Computed values

With r²SCANh, we obtain for huntite-type YGa3(BO3)4 a calculated band gap of 6.61 eV.